RPBE//rev-vdW-DF2 predicts that H2/Ru(0001) (methylcyclopentadienyl precoverage 2.5 nm⁻²) (lateral cell area: 1.59 nm²) (remark: the same calculation in rev-vdW-DF2 missed its lab check on clean surfaces; an adsorbed state may be short-lived; it may split as it lands; the clean surface's cell may differ in width) has a change in adsorption energy relative to the clean surface (positive = weaker binding) of 0.28 eV. RPBE//rev-vdW-DF2 gives IrCl3 adsorbed on Ir(111) precovered with 7.8 CH3 per nm² (1.03 nm² cell) (remark: the same calculation in rev-vdW-DF2 missed its lab check on clean surfaces; it may split as it lands) a change in adsorption energy relative to the clean surface (positive = weaker binding) of 3.59 eV. rev-vdW-DF2 predicts that CH3CH2I on C6H6-precovered Mo(110) (1.7 C6H6/nm²) (lateral cell area: 1.75 nm²) (remark: this method missed its lab check on clean surfaces; the clean surface's cell may differ in width) has a change in adsorption energy relative to the clean surface (positive = weaker binding) of 0.11 eV. rev-vdW-DF2 predicts that SiH3N(CH3)2 adsorbed on Si-terminated tetragonal MoSi2(112) precovered with 2.4 (CH3)3CN per nm² (1.65 nm² cell) (remark: this method missed its lab check on clean surfaces; the clean surface's cell may differ in width; it binds differently on the clean surface) has a change in adsorption energy relative to the clean surface (positive = weaker binding) of 0.90 eV. RPBE//rev-vdW-DF2 predicts that RhH(CO)4(ads) on H-precovered Rh(111) with an H areal density of 9.9 × 10^14 cm⁻² (lateral cell area: 1.01 nm²) (remark: the same calculation in rev-vdW-DF2 missed its lab check on clean surfaces; an adsorbed state may be short-lived; it may split as it lands; a bond is so stretched that an adsorbate may be little more than its pieces) has a change in adsorption energy relative to the clean surface (positive = weaker binding) of 0.39 eV.